With r²SCAN, from the Fermi surface, we obtain for MnWP2 in P6_3/mmc, #194 a mean plasma frequency of 3.00 eV.
Calculations on Pt3ThB in P4mm, #99 with DFT (r2SCAN) yield a volume of 16.7 Å³ per atom.
Calculations on Mg6Ni16P7 in Fm-3m (compare: mixture) with PBEsol against the same mixture yield an energy in PBEsol above the mixture of its competing phases of 6 meV per atom.
Calculations on CrP4 in C2/c with DFT (r2SCAN) yield a density of 3.75 g/cm³, a cohesive energy of 3.72 eV/atom and a states at Fermi level of 0.18 per eV per atom.
With DFT (r2SCAN), we obtain for CaBaF4 in Cmc2_1, #36 a formation energy of -4.14 eV per atom.
Calculations on ReNbTi2 in F-43m, #216 with DFT (r2SCAN) yield a volume of 16.4 Å³ per atom.
With r²SCAN+rVV10, we obtain for KRbCs2I4 in P4/mmm, #123 a volume of 43.3 Å³ per atom.
Calculations on PtNa2S2 in C2/m, #12 with DFT (r2SCAN) yield an electronic permittivity of 5.52.